DFT results

Task: estimate the optB88-vdW//rev-vdW-DF2 result for the reaction O2* → 2 O* on Ru(10-15) precovered with 8.9 O per nm² (1.35 nm² cell) (remark: the same calculation in rev-vdW-DF2 missed its lab check on clean surfaces' barriers; the layer rearranges into a higher form than its reference, and a lower one may exist; the search may have missed a lower arrangement of the layer).
Answer: E<sub>TS</sub> − E<sub>IS</sub>, with the adsorbed reactant as initial state 0.36 eV, reverse activation energy relative to the separately adsorbed products 2.33 eV and TS energy shift, covered minus clean surface, gas-referenced 1.50 eV

Q: What does RPBE//rev-vdW-DF2 give for cyclo[CH<sub>2</sub>CH<sub>2</sub>CH<sub>2</sub>CHCH]* → cyclo[CH<sub>2</sub>CH<sub>2</sub>CHCHCH]* + H* on Si-terminated tetragonal MoSi<sub>2</sub>(112)?
A: The E<sub>TS</sub> − E<sub>IS</sub>, with the adsorbed reactant as initial state is 0.81 eV and the transition-state energy relative to the gas-phase reactant is 0.40 eV.